Computed values

Calculations on GaNb2C (space group R3m, #160) with DFT (r2SCAN) yield a density of states within about 0.2 eV of the Fermi energy of 0.379 states/eV per atom and an average Fermi velocity of 4.980 10⁵ m/s.

With TM, we obtain for Nb2CuSb3 (space group P-4m2, #115) (+1.5% uniaxial strain along [001]) a density of states within about 0.2 eV of the Fermi energy of 0.628 states/eV per atom, an E(ε) − E(0) of 2.361 meV atom⁻¹ and a σ (uniaxial, tension positive) of 2.868 GPa.

With DFT-PBEsol, we obtain for Cd4S3Se (space group I4/mmm) (+1% uniaxial strain along [100]) a density of states within about 0.2 eV of the Fermi energy of 0.173 states/eV per atom, an E(ε) − E(0) of 0.655 meV atom⁻¹ and a σ (uniaxial, tension positive) of 1.023 GPa.

Calculations on Mg4CuGa (space group I422) (+3% biaxial strain in the (100) plane, other dimensions held) with DFT-PBEsol yield a density of states within about 0.2 eV of the Fermi energy of 0.377 states/eV per atom, an E(ε) − E(0) of 11.15 meV atom⁻¹ and an average in-plane normal stress (+ tensile, − compressive) of 3.006 GPa.

Calculations on ordered Sn0.5Ge2.5C (space group R3m, #160) with DFT (r2SCAN) yield a density of states within about 0.2 eV of the Fermi energy of 0.058 states/eV per atom.

With DFT (r2SCAN), we obtain for B4N2AsP (space group Pm) (at 3 GPa) a density of states within about 0.2 eV of the Fermi energy of 0.014 states/eV per atom.

With vdW-DF2, we obtain for Fe8Pd (space group I4/mmm, #139) a density of states within about 0.2 eV of the Fermi energy of 0.837 states/eV per atom, a spin polarization ratio near the Fermi energy of -27.73 % and a maximum spin magnetic moment on a single atom of 2.631 μB.

Calculations on CaCu5-type Pt5Sr with DFT (r2SCAN) yield a density of states within about 0.2 eV of the Fermi energy of 0.569 states/eV per atom.

Calculations on Sn3CGe2 (space group I-4m2, #119) with hybrid DFT (HSE06) yield a density of states within about 0.2 eV of the Fermi energy of 0.048 states/eV per atom, a G_H of 43.04 GPa, a VRH-averaged elastic modulus E of 107.7 GPa, an elastic constant C11 of 132.1 GPa, an elastic constant C12 of 34.92 GPa and an elastic constant C13 of 49.61 GPa.

With hybrid DFT (HSE06), we obtain for Sn7C (space group P-43m, #215) (+4.5% shear strain between [001] and [110]) a density of states within about 0.2 eV of the Fermi energy of 0.183 states/eV per atom, an E(ε) − E(0) of 6.108 meV atom⁻¹ and a shearing stress of 1.495 GPa.

With DFT-PBEsol, we obtain for InHf4MgN2 (space group P-6m2, #187) (on the lattice of MgTi4InN2) a density of states within about 0.2 eV of the Fermi energy of 0.402 states/eV per atom.

Calculations on Ti4CN3 (space group Cmmm) with hybrid DFT (HSE06) yield a density of states within about 0.2 eV of the Fermi energy of 0.247 states/eV per atom.

With DFT (r2SCAN), we obtain for VMoS2Se2 (space group P3m1, #156) (at 2 GPa) a density of states within about 0.2 eV of the Fermi energy of 0.151 states/eV per atom, a spin polarization ratio near the Fermi energy of -64.22 % and a maximum spin magnetic moment on a single atom of 1.008 μB.

Calculations on Ta2V (space group P-3m1, #164) (on the lattice of VMo2) with hybrid DFT (HSE06) yield a density of states within about 0.2 eV of the Fermi energy of 1.041 states/eV per atom and an average Fermi velocity of 3.752 10⁵ m/s.

Calculations on ScGeSb (space group P4/nmm, #129) with TM yield a density of states within about 0.2 eV of the Fermi energy of 0.603 states/eV per atom.

With hybrid DFT (HSE06), we obtain for Sn2PdTi6 (space group P-62m, #189) a density of states within about 0.2 eV of the Fermi energy of 0.634 states/eV per atom.